When heavily doped InSb (F-43m) with 3.12% substitution of Sb by As ([As] = 4.5×10²⁰ cm⁻³) (periodic dopant array, charge state q = 0, cell fixed to the undoped r2SCAN+rVV10 lattice, no SOC) is calculated with r2SCAN meta-GGA (remark: not checked against measurements), the rms electron–defect scattering matrix element of the dopant multiplied by supercell volume Ω, for q = 0.83 Å⁻¹ at 0.74 eV from the conduction band edge is 120 eV Å³. When the band of the O-Zn stretch of Zn bonded to two O (mixed with the In-O stretch of O bonded to Ga, In and Zn; one mode per cell) at the reacting site after the step O-H* + O-ZnEt* → (O)2Zn* + C2H6 (earlier: ZnEt2 binds at O-H and loses Et as C2H6) on a-InGaZnO4 with 6.9 surface OH sites per nm² (1.2 nm² supercell) is calculated with DFT (PBEsol) (remark: not checked against measurements; one small patch, and a learned potential made the glass; the product may have lower forms; rough, from few k-points), the total in-plane IR intensity per cell (both components added) is 250 km/mol. We ran G0W0@ωB97X-D3(BJ)//ωB97X-D3(BJ) on gaseous Hf(SiMe3)Cl3 (name: trichloro(trimethylsilyl)hafnium) (remark: not checked against measurements) and found that its ionisation energy of occupied level 1, counted from the highest, degenerate levels grouped is 8.8 eV, its ionisation energy of occupied level 2, counted from the highest, degenerate levels grouped is 11.0 eV, its ionisation energy of occupied level 3, counted from the highest, degenerate levels grouped is 12.0 eV, its ionisation energy of occupied level 4, counted from the highest, degenerate levels grouped is 12.3 eV, its ionisation energy of occupied level 5, counted from the highest, degenerate levels grouped is 12.6 eV and its ionisation energy of occupied level 6, counted from the highest, degenerate levels grouped is 13.3 eV. We ran CCSD(T)//ωB97X-D3(BJ) on the vapor-phase ligand metathesis of VOCl3 with SiH2Cl2 giving VH(O)Cl2 and SiHCl3 (remark: not checked against measurements; its basis overbinds saddles with such heavy atoms, so the barrier is probably too low) and found that its ΔH‡(298 K) relative to separated reactants on the singlet surface is 97.1 kJ/mol. When the reaction Si-O + HBr → Si-Br + H-O of one molecule with one Si-O bond in amorphous Hf2Si2O5N2 (at one 1.68 Å bond picked as typical, with the attacked Si bonded to 2 O and 2 N, and the leaving O to 1 Si and 2 Hf at angles of 92° and 127° to the bond) is calculated with rev-vdW-DF2 on r²SCAN+rVV10 geometries (remark: the same calculation in r2SCAN+rVV10 missed its lab check on reaction energies; a learned potential made the glass; other bonds change too; the search is unsure in glasses with a metal; the molecule falls apart with no barrier; the attacked bond doesn't fully break), the overall reaction energy from the free gas molecule and guest-free glass to the product (negative if downhill) is 1.00 eV. When cleavage through a sheet of Ag on Cu sites in the (111) plane of cubic Cu (Fm-3m, no. 225) (9.04 Ag atoms/nm² (1 per 2 primitive surface cells), charge-neutral supercell, cleaved between atomic layers 2.06 Å apart) is calculated with PBEsol on rescaled r²SCAN geometries (remark: not checked against measurements), the relaxed W_sep (total for the two surfaces) is 2.63 J m-2. We ran r2SCAN meta-GGA on the C_B–v_N center in zinc-blende BN (charge +1, C3v symmetry, atom: the defect's C, with 3 N as neighbours) and found that its largest wavenumber from the one-atom partial Hessian (rest of the lattice frozen) is 914 cm-1, its second-highest vibrational wavenumber from the single-atom partial Hessian (all other atoms frozen) is 908 cm-1 and its ν̃_E (softest axis, all other atoms fixed) is 645 cm-1. We ran HISS on the C-for-Si substitution in the near-interface region of the SiO2/4H-SiC(11-20) stack (4-coordinated site (all O) in amorphous SiO2, 2.1 Å away from interface 2) (remark: one site in one model; not converged with the cell's size; the same calculation in HSE06 missed its lab check) and found that its effective Hubbard correlation energy U of the defect at charge +1 is 0.43 eV. When an O atom (bonded to 2 In and 2 Ga at 1.88 to 2.49 Å) in amorphous In-Ga-Zn oxide (In:Ga:Zn = 3:2:1) (defect-free, quenched sample 3) is calculated with LAK on r²SCAN geometries (remark: such values missed their lab check; a learned potential made the glass), the ¹⁷O C_Q is 4.75 MHz. We ran r²SCAN+rVV10 on a Cl atom (bonded to B; accepting an H bond from O; one of 2 alike) of intact adsorbed BCl3 on OH-terminated m-HfO2(001) (7.6 bridging OH nm⁻²) (surface concentration Γ = 0.95 nm⁻²) and found that its Cl–B bond length is 1.89 angstrom, its accepted H-bond length (H···acceptor, O donor) is 2.15 angstrom and its z coordinate relative to the highest non-hydrogen atom of the slab without adsorbate is 2.2 angstrom. When the reaction of adsorbed cyclo[CH(O)CHCHCH2CHCH] with adsorbed O to adsorbed cyclo[CH(O)CHCHCHCHCH] and OH on Rh(100) is calculated with RPBE//rev-vdW-DF2, the barrier height from the separately adsorbed reactants is 0.98 eV. When the Ag_Zn–Na_Zn center in OZn (charge -1, spin 1/2, about Cs symmetry, nucleus: Zn with 4 O at 1.92 to 1.97 Å, 3.27 Å from the atom with the most spin, mean of 2 alike) is calculated with r²SCAN on HSE06 geometries (remark: sensitive to the k-mesh), the eQV_zz/h (⁶⁷Zn) is -7.28 MHz and the net spin within the atom's Voronoi cell is 0.005 electrons. We ran LAK on r²SCAN geometries on an In atom (bonded to 6 O at 2.01 to 2.37 Å) in amorphous mixed oxide of indium, gallium and zinc in the atomic proportions 2:3:1 (pristine, quenched model 6) (remark: such values missed their lab check, which had only other elements; a learned potential made the glass) and found that its quadrupole coupling constant C_Q of ¹¹⁵In is -307 MHz. When the ligand transfer F* + HCl → Cl* + HF, which hands Cl to the added Ga atom (originally bonded to 6 F) on (01-12) surface of GaF3 with one extra GaF3 unit (surface unit cell of 2.01 nm²) is calculated with HSE06-D3(BJ)//r²SCAN+rVV10 (remark: r2SCAN+rVV10 missed its lab check on barriers; a barrierless path may exist; a surface atom is also pulled from its site; the saddle may be that of another motion), the forward activation barrier starting from the adsorbed reactant is 0.46 eV, the saddle-point energy relative to the separated reactants is 0.18 eV and the transition-state energy relative to the adsorbed products is 1.61 eV. When the Nb_W–v_W center in W (lowest-energy structure on the migration pathway) is calculated with DFT (PBEsol) (remark: this method missed its lab check), the Ω_rel is -3.9 Å3. When RhCl3 on Al/Rh-terminated RhAl(110) with 7.9 preadsorbed CH3 per nm² (1.01 nm² surface supercell) is calculated with optB88-vdW//rev-vdW-DF2 (remark: the same calculation in rev-vdW-DF2 missed its lab check on clean surfaces; an adsorbed state may be short-lived), the ΔE_ads (negative for stable adsorption) is -1.77 eV.